Simulation summary

| formula | space group | system | theory | remark | result |
|---|---|---|---|---|---|
| KICl2 | C2/c | neutral Cl vacancy, 32-atom cell | PBEsol | - | total spin moment per cell 1 Bohr magnetons; largest local magnetic moment (spin contribution) 0.462 Bohr magnetons |
| Zr₈C₅N | Immm | - | vdW-DF-C09 | doubtful: it includes the strain energy of another functional's geometry | ΔH_mix relative to Zr₄N₃ (Cmmm) and Zr₄C₃ (Cmmm) -11.12 meV per atom |